| formula | space group | system | theory | density of states within about 0.2 eV of the Fermi level [states/eV per atom] |
|---|---|---|---|---|
| Sc<sub>2</sub>TiZnN | No. 123 | - | HSE06 | 0.291 |
| Ag<sub>7</sub>Pb<sub>3</sub> | No. 12 | at 5 GPa | PBEsol | 0.296 |
| SrO<sub>4</sub> (strontium superoxide) | No. 15 | - | LDA | 0.991 |
| MgPt<sub>5</sub>P | No. 123 | - | r²SCAN | 0.407 |